Formula & Case & Method & Remark & Average cation–anion–cation bond angle between linked octahedra [degrees] & Maximum lattice angle deviation from 90° [degrees] \\
\hline
perovskite modification of CaGeO3 & SG Pnma, σ_ij = 0, pseudocubic a ≤ b ≤ c & DFT (LDA) & not checked against measurements & 155.3 & 0.5 \\
perovskite CaSnO3 & stress-free, space group Pnma, pseudocubic axes a ≤ b ≤ c & DFT (PBEsol) & not checked against measurements & 145.2 & 1.9 \\
Ca-substituted perovskite SrTiO3 (4 Ca on Sr sites per 8 formula units) & single SQS, (110) film under 0% biaxial strain, space group Pm, pseudocubic axes a ≤ b & DFT (LDA) & not checked against measurements; the perovskite cell's tilts and polarity may come from its cation order; for one orientation of the dopants & 159.8 & 0.1 \\
Ca-substituted perovskite SrTiO3 (5 Ca on Sr sites per 8 formula units) & one quasirandom cell at its zero-stress lattice parameters, Pm space group, pseudocubic axes ordered a ≤ b ≤ c & DFT (LDA) & not checked against measurements; the perovskite cell's tilts and polarity may come from its cation order & 157.9 & 0.5 \\